{"compound": "amorphous InGaZnO4", "system": "Zn atom (bonded to 4 O; 2.54 Å from the defect) at an O vacancy holding two H (charge 0; as two H on metals; the missing O was bonded to 1 Ga and 3 Zn; nearest metals Zn at 1.7 Å, Zn at 1.9 Å, Zn at 2.5 Å, Ga at 3.1 Å and In at 3.4 Å)", "method": "HSE06 on r²SCAN geometries", "remark": "such values missed their lab check; a learned potential made the glass", "QCC C_Q for Zn-67 [MHz]": 25.5}